Simulation summary

crystal  symmetry  theory  formation energy [eV/atom]
strontium germanate (SrGeO$_{3}$)  #14  r2SCAN meta-GGA  -2.50
Ta$_{2}$LiSe$_{4}$  #58  r²SCAN+rVV10  -1.09